Calculated properties

r²SCAN run on Tl₂HfS₃ (C2/m) finished: E_form = -1.17 eV/atom
r2SCAN+rVV10 run on barium carbonate (R3m) finished: E_form = -2.48 eV/atom; vs observed: BaCO3 (witherite, Pnma): formation enthalpy -291.3 kcal/mol (single crystal, 298 K)
r2SCAN+U run on Li₃MgNbO₅ (C2/c) finished: E_form = -2.76 eV/atom
r2SCAN+rVV10 run on Cs₃Au₃Sb₂ (R3̄m) finished: E_form = -0.55 eV/atom